At the r2SCAN+D3(BJ) level, LiGaSTe in P3m1 (remark: doubtful) shows an average nearest-neighbor distance of 2.530 Å and a cell parameter along the c axis of 16.70 Å.
According to DFT (PBEsol), HfAgSiAs in P4/nmm (on the lattice of HfCuSiAs) has an average nearest-neighbor distance of 2.611 Å and a ⟨d_NN⟩ (Ag site, 8-fold coordination) of 2.630 Å.
At the DFT (PBEsol) level, CoCu5 in C2/m (cell parameters taken from CoNi5) shows an average nearest-neighbor distance of 2.441 Å and a ⟨d_NN⟩ (Cu site, 12-fold coordination) of 2.448 Å.
According to DFT (PBEsol), Li2CdSn in F-43m (cell parameters taken from Li2MgSn) has an average nearest-neighbor distance of 2.918 Å and a ⟨d_NN⟩ (Cd site, 8-fold coordination) of 2.918 Å.
At the r2SCAN meta-GGA level, orthorhombic Cu3Ge ((001) plane strained biaxially by +2%, remaining dimensions unchanged) shows an average nearest-neighbor distance of 2.590 Å, a minimum first-shell distance around Cu of 2.580 Å and a maximum first-shell bond length around copper of 2.688 Å.
According to DFT (PBEsol), ordered CsSn0.5Ge0.5I3 in R3m (+2% strain along [11-20], no Poisson relaxation) has an average nearest-neighbor distance of 3.192 Å, a minimum first-shell distance around Sn of 3.015 Å and a maximum first-shell bond length around tin of 3.160 Å.
According to r2SCAN+D3(BJ), HfTaSnS6 in P3m1 (cell parameters taken from HfTaSnSe6) has an average nearest-neighbor distance of 2.558 Å and a ⟨d_NN⟩ (S site, 3-fold coordination) of 2.558 Å.
At the DFT (PBEsol) level, Co4PdPt in Cm (on the lattice of Co4PdNi) shows an average nearest-neighbor distance of 2.437 Å and a ⟨d_NN⟩ (Pt site, 12-fold coordination) of 2.535 Å.
At the r2SCAN meta-GGA level, Ga4Al3NAs6 in R3m (on the lattice of Ga4Al3NP6) shows an average nearest-neighbor distance of 2.266 Å and a ⟨d_NN⟩ (As site, 4-fold coordination) of 2.340 Å.
At the DFT (PBEsol) level, NbCo2Al6 in Fmmm (cell parameters taken from NbRu2Al6) shows an average nearest-neighbor distance of 2.550 Å and a ⟨d_NN⟩ (Co site, 14-fold coordination) of 2.825 Å.
According to HSE06 hybrid DFT, H4Hg2N2BrCl in Pmm2 ((001) plane strained biaxially by +2.4%, remaining dimensions unchanged) has an average nearest-neighbor distance of 1.543 Å, a minimum first-shell distance around H of 1.023 Å and a maximum first-shell bond length around hydrogen of 1.023 Å.
According to r2SCAN meta-GGA, TiTaRe3 in Fmm2 ((001) plane strained biaxially by -3.6%, remaining dimensions unchanged) has an average nearest-neighbor distance of 2.626 Å, a minimum first-shell distance around Ta of 2.649 Å and a maximum first-shell bond length around tantalum of 2.711 Å.